α-quartz SiO2(0001) with a geminal silanol density of 9.7 nm⁻², C atom (in C12H33HfN4; bonded to 2 H, N and C; C-N 1.48 Å, C-C 1.51 Å) of reacted Hf(NEtMe)4 (turned into C12H33HfN4 (with H from the slab, on O)), areal coverage of 0.70 per square nanometer | PBEsol ΔSCF on r2SCAN+rVV10 geometries (remark: its lab check passed, but had no case like this; other products may be lower) | C 1s core-electron binding energy (CEBE) from the adsorbate-free substrate's vacuum level on a scale anchored to one measured line: 291.50 eV
amorphous InGaZnO4, O atom (bonded to 3 Ga; 3.18 Å from the defect) at interstitial H (charge -1; as a hydroxyl; nearest metals Ga at 2.4 Å, Ga at 2.6 Å, Zn at 2.9 Å, In at 2.9 Å and Zn at 3.0 Å) | r2SCAN meta-GGA (remark: not checked against measurements; a learned potential made the glass; it may ionize in a larger cell; metals trap two of the electrons, and in HSE06 such forms are almost never as stable as charge +1; includes a lasting rearrangement of the glass; without the cell's charged background, about 0.2 eV higher per unit of positive charge; with the core hole its sign may differ) | initial-state O 1s core-level binding energy shift relative to the O average in the defect-free film: 0.23 eV | ΔEB(O 1s, initial state) with respect to the same site in the defect-free cell: 0.15 eV